[PBEsol on HSE06 geometries] β-Si3N4, P-on-Si substitution complexed with a B-on-Si substitution (P_Si–B_Si), charge +1, spin 1/2, about C1 symmetry, nucleus: N with 3 Si at 1.74 to 1.75 Å, 2.77 Å from the atom with the most spin: a_iso(¹⁴N) = 5.42 MHz, ¹⁴N anisotropic hyperfine constant b (A∥ = a + 2b) = 5.75 MHz, quadrupolar coupling constant CQ for nitrogen-14 = -1.27 MHz, atomic spin population (Voronoi partitioning) = 0.109 electrons